DFT results

With r2SCAN, we obtain for Ca2In9Sn in No. 123 an EFG tensor eigenvalue Vzz for Sn of 4.94 ×10²¹ V/m² and an electric field gradient asymmetry η at the tin nucleus of 0.00. Calculations on Co2ZnGa in No. 123 with r2SCAN yield a DOS at the Fermi level of 0.53 per eV per atom.